GeTiO4 (P312), +1% equibiaxial strain in (0001)
functional: r2SCAN
volume: 21.5 Å³ per atom

intermetallic Li3Cd (Fm-3m)
functional: LDA
volume: 16.5 Å³ per atom

h-BN (P63/mmc), (0001) biaxial strain, ε∥ = +1.5%, ε⊥ = 0
functional: r²SCAN+rVV10
calculated band gap: 3.97 eV
experiment: unstrained BN (hexagonal (h-BN), P63/mmc): band gap = 5.8 eV (reflection)

Al8NiTiPt2Co4 (Imm2), +3% equibiaxial strain in (001)
functional: PW91
density of states within about 0.4 eV of the Fermi level: 0.551 states/eV per atom

intermetallic LiMgPdSn (F-43m)
functional: r2SCAN
remark: without LO-TO splitting
top optical phonon: 348 cm⁻¹

CuScOTe (Pmm2)
functional: MACE-MPA-0 (machine-learned potential)
remark: doubtful: it relaxed to a cell whose proportions differ from the given one's by over 8%
energy of formation: -1.45 eV per atom

intermetallic Fe3Co2 (Fmmm), +2.25% equibiaxial strain in (001)
functional: PET-OMat-S (machine-learned potential)
volume: 11.7 Å³ per atom

LiGa (Fd-3m), on the lattice of LiAl
functional: r2SCAN
density of states within about 0.2 eV of the Fermi level: 0.145 states/eV per atom

tantalum rhenium lead silicide (TaRePb2Si2) (C2/m)
functional: PBE
density of states within about 0.2 eV of the Fermi level: 0.349 states/eV per atom

ZrHf2S3Se3 (P3m1)
functional: r²SCAN+D3(BJ)
lattice constant a: 3.694 Å
lattice constant c: 18.09 Å
density: 6.067 g/cm³
mean distance to the nearest neighbour: 2.600 Å
shortest distance from Hf to its first shell of neighbours: 2.538 Å
longest distance from Hf to its first shell of neighbours: 2.664 Å

intermetallic IrSn2 (Fm-3m)
functional: PBEsol
remark: without LO-TO splitting
top optical phonon: 152 cm⁻¹

TiCdO2S (P4/mmm)
functional: MACE-MPA-0 (machine-learned potential)
bulk modulus: 117 GPa